First-principles data

Crystal & Space group & System & Method & Remark & Result \\
\hline
In-Zn-O in the amorphous phase (In:Zn at. ratio 2:1) & - & O atom (bonded to 1 In and 3 Zn; 3.28 Å from the defect) at an O vacancy (charge 0; the missing O was bonded to 3 In; nearest metals In at 1.4 Å, In at 2.1 Å, In at 2.4 Å, In at 3.3 Å and In at 3.3 Å) & HSE06 on r2SCAN geometries & such values missed their lab check; a learned potential made the glass & quadrupole coupling C_Q of ¹⁷O 2.10 MHz \\
vacancy-compensated Lu-doped Pca2₁ ZrO2, Lu on 6.25% of cation sites and vacancies on 1.56% of O sites & - & one Zr30Lu2O63 quasi-random supercell as a single-domain (001) film, equibiaxial strain of +2%, Voigt axes set with 1 on the long axis and 3 on the polarization vector counted from the fluorite structure & r2SCAN+rVV10 & - & clamped-ion piezoelectric constant e33 0.57 C/m²; internal-strain part of the piezoelectric constant e33 -2.58 C/m²; clamped-ion elastic constant C33 398 GPa \\
hydroxylated monoclinic HfO2 (001) slab, 7.6 bridging OH per nm² & - & etch step HBr(g) → Br (on 1 Hf) + H (on 1 O) (HBr splitting its H-Br bond, starting over Hf and O), A = 1.06 nm² per surface cell & r2SCAN+rVV10 & - & zero-point correction to the reaction energy (from the separated reactants to the product) 0.15 eV \\
near-interfacial V_O in an amorphous SiO2/InGaZnO4 bilayer, both layers amorphous & - & 0.7 Å deep in the a-InGaZnO4 layer measured from interface 2, bonded to 1 In, 1 Si and 1 Zn & HSE06 & one site in one model; one charge is only metastable; the glass itself may hold the carrier; a lower structure may be missing; this method missed its lab check & vertical level above valence band of amorphous InGaZnO4 (charge +1 to +2) 2.04 eV; relaxation energy after the vertical transition (charge +1 to +2) 1.42 eV; mass-weighted displacement ΔQ between the charge states (+2/+1) 5.6 amu^½ Å \\
gas-phase oxidative addition of NH3 to Ni(PF3)3 to form NiH(NH2)(PF3)3 & - & - & ωB97M-V//ωB97X-D3(BJ) & - & Eckart tunneling factor at the highest transition state (100 °C, triplet path) 3.8; Eckart tunneling factor at the highest transition state (200 °C, triplet path) 2.1; Eckart tunneling factor at the highest transition state (300 °C, triplet path) 1.7; Eckart tunneling factor at the highest transition state (400 °C, triplet path) 1.4 \\
hafnium orthosilicate & I41/amd & indium replacing silicon (InSi), chemical potentials referenced to the elemental phases & HSE06 & not checked against measurements & formation energy with Fermi level in mid gap 6.68 eV; most stable charge with Fermi level in mid gap -1 e; formation energy with Fermi level at valence band top (charge -1) 10.29 eV; formation energy with Fermi level at valence band top (charge -3) 22.40 eV \\
anatase titania & I41/amd & platinum replacing titanium (PtTi), under the most favourable growth conditions for the dopant, Δμ_Pt = 0 eV and Δμ_Ti = -7.8 eV relative to the elemental phases & r2SCAN with HSE06 band edges & not converged with the cell's size; not checked against measurements & formation energy with Fermi level at valence band top (charge +4) -2.10 eV \\
dissociation of adsorbed AlHBr into adsorbed AlH and an adsorbed Br atom on Al-terminated γ-TiAl(110) & - & - & harmonic transition-state theory on RPBE//rev-vdW-DF2 & - & log10 of the forward rate constant in s⁻¹ (200 °C) 10.0; log10 of the forward rate constant in s⁻¹ (300 °C) 10.5; log10 of the forward rate constant in s⁻¹ (400 °C) 10.9; log10 of the backward rate constant in s⁻¹ (300 °C, per site at unit coverages) 11.7 \\